## TiSnTaS$_{6}$ (No. 8), neutral Sn interstitial, 27-atom cell
HSE06+D3(BJ) results
N(E) within ~0.4 eV of E$_{F}$: 0.319 states/eV per atom

## BaZnSn$_{2}$(001) surface (No. 63), 9.5 Å film
PET-MAD-S 1.6 (machine-learned potential) results
E$_{surf}$: 0.57 J/m^2